Task: estimate the rev-vdW-DF2 result for HN(CH3)2* on Si-terminated TaSi2(10-12).
Answer: change in zero-point vibrational energy (ZPVE) upon adsorption 0.08 eV, net atoms-in-molecules (AIM) charge of the adsorbate 0.02 e, adsorption-induced work function shift Δφ for a surface area of 1.53 nm² per adsorbate -0.90 eV and highest-frequency harmonic mode of the adsorbate 3299 1/cm

Task: estimate the rev-vdW-DF2 result for NiCp2 adsorbed on Ni/Si-terminated NiSi(010) (axes b < a < c).
Answer: change in zero-point vibrational energy (ZPVE) upon adsorption 0.04 eV, net atoms-in-molecules (AIM) charge of the adsorbate -1.05 e, adsorption-induced work function shift Δφ for a surface area of 1.73 nm² per adsorbate -0.51 eV and highest-frequency harmonic mode of the adsorbate 3158 1/cm

Task: estimate the rev-vdW-DF2 result for AlCl2I* on Al-terminated Al3Ti(110).
Answer: change in zero-point vibrational energy (ZPVE) upon adsorption 0.01 eV, net atoms-in-molecules (AIM) charge of the adsorbate -1.23 e, adsorption-induced work function shift Δφ for a surface area of 1.4 nm² per adsorbate 0.53 eV and highest-frequency harmonic mode of the adsorbate 309 1/cm

Task: estimate the rev-vdW-DF2 result for SiI2 adsorbed on the Cu(111) surface (remark: some starts fell apart, so it may be short-lived).
Answer: change in zero-point vibrational energy (ZPVE) upon adsorption 0.02 eV, net atoms-in-molecules (AIM) charge of the adsorbate 0.02 e, adsorption-induced work function shift Δφ for a surface area of 0.9 nm² per adsorbate -0.09 eV and highest-frequency harmonic mode of the adsorbate 390 1/cm

Q: What does rev-vdW-DF2 give for SiH(CH3)3 adsorbed on the Mo(110) surface (remark: some starts fell apart, so it may be short-lived)?
A: The change in zero-point vibrational energy (ZPVE) upon adsorption is -0.03 eV, the net atoms-in-molecules (AIM) charge of the adsorbate is -0.08 e, the adsorption-induced work function shift Δφ for a surface area of 1.12 nm² per adsorbate is -0.55 eV and the highest-frequency harmonic mode of the adsorbate is 3019 1/cm.

Q: What does rev-vdW-DF2 give for Al(CH2CHCH2)(C2H5)2 on the Al/Co-terminated (110) surface of CoAl (remark: a bond is so stretched that an adsorbate may be little more than its pieces)?
A: The change in zero-point vibrational energy (ZPVE) upon adsorption is -0.02 eV, the net atoms-in-molecules (AIM) charge of the adsorbate is -0.07 e, the adsorption-induced work function shift Δφ for a surface area of 0.91 nm² per adsorbate is -0.45 eV and the highest-frequency harmonic mode of the adsorbate is 3048 1/cm.

Q: What does rev-vdW-DF2 give for CH3NH2 on the Al/Rh-terminated (110) surface of RhAl?
A: The change in zero-point vibrational energy (ZPVE) upon adsorption is 0.08 eV, the net atoms-in-molecules (AIM) charge of the adsorbate is -0.07 e, the adsorption-induced work function shift Δφ for a surface area of 1.01 nm² per adsorbate is -0.97 eV and the highest-frequency harmonic mode of the adsorbate is 3357 1/cm.

Q: What does rev-vdW-DF2 give for SiH3N(CH3)2* on Si-terminated CoSi2(111)?
A: The change in zero-point vibrational energy (ZPVE) upon adsorption is 0.06 eV, the net atoms-in-molecules (AIM) charge of the adsorbate is -0.05 e, the adsorption-induced work function shift Δφ for a surface area of 1.12 nm² per adsorbate is -1.12 eV and the highest-frequency harmonic mode of the adsorbate is 3029 1/cm.